DFT results

DFT-PBE run on K2NaCl3 [P-3m1], +1.2% biaxial strain in the (0001) plane finished: static dielectric constant = 6
DFT-PBE run on FePb2TaO6 [Fm-3m] finished: formation energy = -1.7 eV/atom